HSE predicts that Bi<sub>2</sub>Cs<sub>3</sub>F<sub>9</sub> (space group #166) has a calculated energy gap of 4.1 eV.